When InTaScC (P63mc) (-0.8% biaxial strain in the (0001) plane) is calculated with PBEsol, the atomic volume is 16.1 A^3/atom.

We ran Stillinger-Weber (force field) on Zn6SeS2Te3 (P31m) (-0.8% biaxial strain in the (0001) plane) (remark: without LO-TO splitting) and found that its maximum zone-center phonon frequency (no LO-TO splitting) is 418 cm-1.

When schuetteite (Hg3SO6) (P3121) is calculated with HSE06@PBE, the computed minimum vertical band gap is 2.198 eV.

We ran PBE on HfTi3Si4 (P21/m) (+3% biaxial strain in the (001) plane) and found that its atomic volume is 16.3 A^3/atom.